| crystal | system | functional | mean bond length of Hf [Å] | mean bond length of Zr [Å] | mean bond length of O [Å] |
|---|---|---|---|---|---|
| tetragonal (P42/nmc) Hf0.5Zr0.5O2 | clamped to the polar phase's (011) plane at +1% biaxial strain, in its own lowest orientation, one quasi-random Hf16Zr16O64 cell | r2SCAN+rVV10 | 2.122 | 2.142 | 2.132 |